A gallium vacancy in ZB GaAs (charge -1, spin 1, about C3v symmetry, nucleus: As with 3 Ga at 2.44 to 2.46 Å, with the most spin, mean of 3 alike) was studied in DD-PBE0 on HSE06 geometries (remark: probably depends on the cell's size; the isotropic part lacks core polarization), where its Fermi contact hyperfine constant of ⁷⁵As equals 160 MHz and its b(⁷⁵As) (anisotropic hf term, A∥ = a + 2b) equals 48.8 MHz.